Simulation summary

Formula & Symmetry & System & measured & Theory & Remark & net magnetic moment μ [Bohr magnetons per atom] \\
\hline
1T-VSe2 & P-3m1 & +1.6% biaxial strain in the (0001) plane & - & r2SCAN+D3(BJ) & - & 0.36 \\
CuF3 & C2/m, No. 12 & - & - & PBEsol+SOC & - & 0.50 \\
L10 FeNi & P4/mmm, No. 123 & +3% uniaxial strain along [100], other dimensions held & unstrained Fe0.5Ni0.5 (alloy, Fm-3m): saturation moment per atom = 1.56 μB (single crystal, 300 K, disordered, volume magnetization) & TPSS & - & 1.65 \\
Ti2FeLiO6 & R3, No. 146 & - & - & vdW-DF-cx+U & not the ground state & 0.50 \\
CuY2Mg & P4mm, No. 99 & on the lattice of MgY2Ag & - & N12 & - & 0.00 \\
Co4AuSc & F-43m, No. 216 & - & - & PBEsol & - & 0.93 \\
MnZn6CoN2 & I4/mmm & - & - & TM & doubtful & 0.14 \\
Mn2FeSn3 & Cmmm & - & - & HSE12s & - & 1.78 \\